Calculated properties

RPBE//r²SCAN+rVV10 predicts that the reaction aniline → NHPh* + H* (by N-H scission) on W(110) (clean surface) (1.13 nm² supercell) (remark: not checked against measurements) has a ΔE$_{rxn}$ (separated reactants → adsorbed products, surface annealed) of -1.57 eV.
rev-vdW-DF2 gives *HCO → *CH + *O over Mo(111) (remark: not checked against measurements) a ΔE of reaction with adsorbates at infinite separation of -1.52 eV.
r²SCAN+rVV10 gives the reaction O-MoCl2(OH)2* + H2O → O-MoCl(OH)3* + HCl (co-reactant's ligand exchange; following O-H* + MoCl5 → O-MoCl4* + HCl and then O-MoCl4* + H2O → O-MoCl3(OH)* + HCl and then O-MoCl3(OH)* + H2O → O-MoCl2(OH)2* + HCl; the grafted Mo is bonded to one O of the surface) on α-cristobalite SiO$_2$(101) terminated by 4.9 non-geminal single silanol groups per nm² (1.63 nm² surface cell) (remark: not checked against measurements; other bonds change too) a reaction energy ΔE, separated reactants → separated products of 0.22 eV, a pre-desorption reaction energy, from separated reactants to adsorbed products of -0.21 eV and a product desorption energy of 0.44 eV.
RPBE//rev-vdW-DF2 gives the CH$_3$NH* fragmentation step giving CH$_3$* + NH* on an Ru(10$\bar{1}$5) slab (remark: not checked against measurements) a ΔE of reaction with adsorbates at infinite separation of -0.28 eV.
rev-vdW-DF2 predicts that the reaction SiCl3OCH(CH2N(CH3)2)(CH3)* → SiCl2OCH(CH2N(CH3)2)(CH3)* + Cl* on Ni/Si-terminated NiSi(111) (remark: not checked against measurements) has a ΔE of reaction with adsorbates at infinite separation of -1.17 eV.
optB88-vdW//rev-vdW-DF2 gives the reaction Ir(CH$_2$CHCH$_2$)(CO)$_3$* + O* → Ir(CH$_2$CCH$_2$)(CO)$_3$* + OH* on the Ir(211) surface (remark: this method puts whole depositions too far uphill) a ΔE of reaction with adsorbates at infinite separation of -0.84 eV.
optB88-vdW//rev-vdW-DF2 predicts that the reaction Ti(NH2)Br2* → Ti(NH2)Br* + Br* on N/Ti-terminated TiN(100) (remark: this method puts whole depositions too far uphill) has a ΔE of reaction with adsorbates at infinite separation of 0.58 eV.
HSE06-D3(BJ)//r²SCAN+rVV10 with a ωB97M-V cluster correction predicts that the etch step (*Si)CF3 → *SiF + CF2(g) (CF2 leaving; once the site has reacted with 2 F2; C in place of the reacting Si atom) on Si(100)-(2×1), with one F on each dimer atom (1.18 nm² cell) (remark: r2SCAN+rVV10 missed its lab check on desorption; may include the relief of strain in an etched pit; other bonds change too) has a reaction energy to separated products of 1.00 eV and a desorption energy of the gas-phase product of 0.29 eV.
optB88-vdW//r²SCAN+rVV10 gives the reaction [C6H6N]* + MoCl5 → Cl* + [C6H6N]MoCl4 at a full inhibitor layer of aniline (bound by aniline + OH* → C6H6N* + H2O; 2.7 per nm²), less one molecule per cell, on amorphous TiO2 with 4.1 OH per nm² (1.46 nm² cell) (remark: not checked against measurements; one patch of a glass that a learned potential made; the separated products may be too high) an overall reaction energy, separated reactants to separated products of -0.77 eV.
rev-vdW-DF2//r²SCAN+rVV10 gives the reaction HfCl4 → HfCl3* + Cl* on Rh(111) (clean surface) (0.99 nm² supercell) (remark: not checked against measurements; its electronic state is in doubt; r2SCAN+rVV10's magnetism here may be an artefact) a ΔE$_{rxn}$ (separated reactants → adsorbed products) of -2.04 eV.
ωB97M-V//r²SCAN+rVV10 gives the reaction SiHCl(g) → SiHCl* (addition to dangling bonds; the Si atom bridges the two sites) at the two atoms of one dimer (bare Ge and bare Ge) on chlorine-passivated (2×1) reconstruction of the silicon (001) surface, outside the reaction site (2.36 nm² surface cell) (remark: not checked against measurements) an E$_{rxn}$ (product vs. separated reactants) of -2.68 eV.
optB88-vdW//r²SCAN+rVV10 predicts that the reaction BuPO3H2 → PC4H10O3* + H* (BuPO3H2 = butylphosphonic acid) on a-HfO$_2$ (6.7 OH/nm²) (1.19 nm² supercell) (remark: not checked against measurements; one patch of a glass that a learned potential made) has a ΔE$_{rxn}$ (separated reactants → adsorbed products) of -2.40 eV.
rev-vdW-DF2 predicts that Rh(CH$_2$CHCH$_2$)$_3$(ads) → Rh(CH$_2$CHCH$_2$)$_2$(ads) + CH$_2$CHCH$_2$(ads) on RhSi(011) with Si termination, MnP structure type, axes b < a < c (remark: this method puts whole depositions too far uphill) has a ΔE of reaction with adsorbates at infinite separation of -2.28 eV.
r²SCAN+rVV10//rev-vdW-DF2 gives the reaction Ir(Cp)* + H* → Ir* + CpH* on Al/Ir-terminated IrAl(110) (remark: this method puts whole depositions too far uphill) a ΔE of reaction with adsorbates at infinite separation of 0.90 eV.
r²SCAN+rVV10//rev-vdW-DF2 predicts that SiF$_4$(ads) → SiF$_3$(ads) + F(ads) on Ti$_5$Si$_3$(0001) with mixed Si/Ti termination (remark: not checked against measurements; run without spin, with rev-vdW-DF2's change with spin added; the program warned about an electronic state) has a ΔE of reaction with adsorbates at infinite separation of -1.46 eV.